We ran RS-DDH on tetragonal B2 N1 P1 (space group P-4m2, tetragonal) (-3% biaxial strain in the (110) plane) and found that its theoretical VBM–CBM gap is 1.70 eV.
We ran HSEsol on monoclinic S1 Se4 Sr6 Te1 (space group C2/m, monoclinic) and found that its theoretical VBM–CBM gap is 2.83 eV.
When LiZrPtIn (space group F-43m) (-1% biaxial strain in the (001) plane) is calculated with HSE06 hybrid DFT, the theoretical VBM–CBM gap is 1.46 eV.
We ran r2SCAN+rVV10 on rhombohedral Hf1 Nb1 O6 Pb2 (space group R3m, rhombohedral) and found that its theoretical VBM–CBM gap is 0.00 eV.